First-principles data

Formula  System  Theory  Remark  Result
TiN(001)/monoclinic HfO2(010)/TiN(001) capacitor with excess oxygen (7.5 atoms/nm²)  O atom (bonded to 2 Ti at 1.92 to 1.94 Å and 1 Hf at 2.10 Å; bonded to the added Ti; 2.0 Å into the monoclinic HfO2(010) from the electrode's outer plane) at Ti on Hf's site (2.9 Å into the monoclinic HfO2(010) from the electrode's outer plane) in a stack  PBEsol ΔSCF on r²SCAN geometries  atoms' shifts narrowly missed their lab check; one small model of the interface; the oxide's binding energies are probably too high  O 1s core-electron binding energy (CEBE) from the Fermi level, with one-line calibration to experiment 530.12 eV
hydroxylated h-La2O3(0001) with 10.0 OH nm⁻²  surface O atom (bonded to 3 La, and to Al of the adsorbate; 0.8 Å below the adsorbate-free surface's top heavy atom) beside the adsorbed product of the step O-AlMe2* + H2O → O-AlMe(OH)* + CH4 (earlier: AlMe3 monomer binds at O-H and loses Me as CH4), coverage = 0.83/nm2  PBEsol ΔSCF on r²SCAN+rVV10 geometries  its lab check passed, but had no case like this; one of several forms of this termination; the surface is metastable, as it has a lower form; the product may have lower forms; a little less sure, as it converged slowly  O 1s BE (vs. E_vac of the adsorbate-free surface, one-point calibration to experiment) 533.03 eV
aminated (001)-oriented monoclinic HfO2 with surface densities of 3.8 nm⁻² for bridging NH2 and 3.8 nm⁻² for bridging OH  O atom (in C6O6W; bonded to C; 3.3 Å above the adsorbate-free surface's top heavy atom; one of 3 alike) of reacted W(CO)6 (turned into C6H2NO6W (with NH2 from the slab, on Hf)), coverage = 0.95/nm2  HSE06 ΔSCF on r²SCAN+rVV10 geometries  its lab check passed, but had no case like this; the surface is metastable, as it has a lower form; other products may be lower  O 1s BE (vs. E_vac of the adsorbate-free surface, one-point calibration to experiment) 537.82 eV; O 1s core-level shift with respect to the substrate line 3.13 eV
dried a-SiO2 slab with a free OH coverage of 1.4 nm⁻² and strained Si exposed at the surface  O atom (bonded to O, and to Si of the surface) of intact adsorbed O3, coverage = 0.69/nm2  PBEsol ΔSCF on r²SCAN+rVV10 geometries  its lab check passed, but had no case like this; one small patch, and a learned potential made the glass; the surface is metastable, as it has a lower form; less sure, as electrons probably drifted into a level that the hole pulls down  O 1s BE (vs. E_vac of the adsorbate-free surface, one-point calibration to experiment) 538.54 eV; O 1s core-level shift with respect to the substrate line 0.37 eV
C-type (bixbyite) Y2O3(111) without adsorbates  surface O atom (bonded to H and 3 Y; 0.2 Å above the adsorbate-free surface's top heavy atom) beside reacted EtSH (split into C2H5S (on Y) and H (on O)), coverage = 0.52/nm2  HSE06 ΔSCF on r²SCAN+rVV10 geometries  its lab check passed, but had no case like this; other products may be lower  O 1s BE (vs. E_vac of the adsorbate-free surface, one-point calibration to experiment) 536.39 eV; O 1s core-level shift with respect to the substrate line 2.64 eV
hydroxylated β-Ga2O3(010) surface with 5.8 terminal and 5.8 bridging OH groups per nm²  surface O atom (bonded to H and Ga, and to Sn of the adsorbate; donating an H bond to O; 0.4 Å below the adsorbate-free surface's top heavy atom; one of 2 alike) beside the adsorbed product of the step O-H* + O-Sn(NMe2)3* → (O)2Sn(NMe2)2* + HNMe2 (earlier: Sn(NMe2)4 binds at O-H and loses NMe2 as HNMe2), coverage = 0.73/nm2  HSE06 ΔSCF on r²SCAN+rVV10 geometries  its lab check passed, but had no case like this; the product may have lower forms  O 1s BE (vs. E_vac of the adsorbate-free surface, one-point calibration to experiment) 536.84 eV; O 1s core-level shift with respect to the substrate line 1.08 eV
clean m-ZrO2(-111)  surface O atom (bonded to H and 2 Zr; 0.1 Å above the adsorbate-free surface's top heavy atom) beside reacted H2Se (split into HSe (on Zr) and H (on O)), coverage = 0.75/nm2  HSE06 ΔSCF on r²SCAN+rVV10 geometries  its lab check passed, but had no case like this; other products may be lower  O 1s BE (vs. E_vac of the adsorbate-free surface, one-point calibration to experiment) 536.72 eV; O 1s core-level shift with respect to the substrate line 1.54 eV
clean wurtzite ZnO(10-10)  O atom (bonded to H and C, and to Zn of the surface; donating an H bond to O) of intact adsorbed MeOH, coverage = 0.75/nm2  PBEsol ΔSCF on r²SCAN+rVV10 geometries  -  O 1s BE (vs. E_vac of the adsorbate-free surface, one-point calibration to experiment) 538.08 eV; O 1s core-level shift with respect to the substrate line 2.46 eV
clean W(110)  O atom (in C4H10AlO; bonded to C and Al, and to W of the surface) of the adsorbed product of the step AlMe2(OiPr) → AlMe(OiPr)* + Me*, coverage = 0.88/nm2  r²SCAN ΔSCF on r²SCAN+rVV10 geometries  its lab check passed, but had no case like this; the product may have lower forms  E_B(O 1s) (E_F = 0, calibrated to one experimental line) 531.65 eV
pristine (0001) facet of α-phase Al2O3  surface O atom (bonded to 3 Al, and to Al of the adsorbate; 0.2 Å below the adsorbate-free surface's top heavy atom; one of 3 alike) beside intact adsorbed AlMeCl2, coverage = 0.73/nm2  r²SCAN ΔSCF on r²SCAN+rVV10 geometries  its lab check passed, but had no case like this  O 1s BE (vs. E_vac of the adsorbate-free surface, one-point calibration to experiment) 536.47 eV; O 1s core-level shift with respect to the substrate line 1.13 eV; initial-state term of ΔE_B(O 1s) relative to the substrate line 0.83 eV; final-state contribution to the O 1s core-level shift relative to the substrate peak 0.30 eV
monoclinic HfO2(010) film contacted on both sides by W(110)  O atom (bonded to 4 Hf at 2.15 to 2.74 Å; 2.0 Å from the defect's centre; 3.9 Å into the monoclinic HfO2(010) from the electrode's outer plane) at an O vacancy (4.4 Å into the monoclinic HfO2(010) from the electrode's outer plane) in a stack  r²SCAN ΔSCF  atoms' shifts narrowly missed their lab check; one small model of the interface; a lower structure may be missing; the oxide's binding energies are probably too high  O 1s core-electron binding energy (CEBE) from the Fermi level, with one-line calibration to experiment 531.36 eV
Ru(0001), with a quarter layer of O in hcp hollows (2×2)  O atom (in C12H9Co2O6; bonded to C, and to Ru of the surface; O-C 1.28 Å, O-surface Ru 2.11 Å) of reacted dicobalt hexacarbonyl tert-butylacetylene (split into C12H9Co2O6 (on O and Ru) and H (on Ru)), coverage 0.57 per nm²  PBEsol ΔSCF on r²SCAN+rVV10 geometries  its lab check passed, but had no case like this; other products may be lower  E_B(O 1s) (E_F = 0, calibrated to one experimental line) 530.72 eV
clean AlN(10-10) slab  O atom (bonded to 3 Al of the surface) of reacted W(CO)6 (split into C6O5W (on Al and N) and O (on Al)), coverage = 1.08/nm2  HSE06 ΔSCF on r²SCAN+rVV10 geometries  its lab check passed, but had no case like this; other products may be lower  O 1s BE (vs. E_vac of the adsorbate-free surface, one-point calibration to experiment) 536.18 eV
(111) facet of In2O3 in the bixbyite structure, hydroxylated to 3.4 bridging OH per nm²  surface O atom (bonded to 2 H and In; donating an H bond to O; 0.5 Å above the adsorbate-free surface's top heavy atom) beside reacted acetylacetone (enol) (split into C5H7O2 (on In) and H (on O)), coverage = 0.56/nm2  PBEsol ΔSCF on r²SCAN+rVV10 geometries  other products may be lower  O 1s BE (vs. E_vac of the adsorbate-free surface, one-point calibration to experiment) 537.66 eV; O 1s core-level shift with respect to the substrate line 3.60 eV
bare anatase TiO2(101)  O atom (bonded to C and Si, and to Ti of the surface) of intact adsorbed SiMe3(OMe), coverage 0.86 per nm²  r²SCAN ΔSCF on r²SCAN+rVV10 geometries  its lab check passed, but had no case like this  O 1s BE (vs. E_vac of the adsorbate-free surface, one-point calibration to experiment) 538.13 eV; O 1s core-level shift with respect to the substrate line 2.55 eV; initial-state term of ΔE_B(O 1s) relative to the substrate line 0.92 eV; final-state contribution to the O 1s core-level shift relative to the substrate peak 1.63 eV
amorphous Si2N2O (NH2: 1.7 nm⁻², OH: 3.4 nm⁻², NH: 3.4 nm⁻²)  surface O atom (bonded to H and Si, and to In of the adsorbate; donating an H bond to N; 1.0 Å below the adsorbate-free surface's top heavy atom) beside intact adsorbed InMe3, coverage = 0.85/nm2  HSE06 ΔSCF on r²SCAN+rVV10 geometries  its lab check passed, but had no case like this; one small patch, and a learned potential made the glass; the surface is metastable, as it has a lower form  O 1s BE (vs. E_vac of the adsorbate-free surface, one-point calibration to experiment) 537.23 eV; O 1s core-level shift with respect to the substrate line 0.91 eV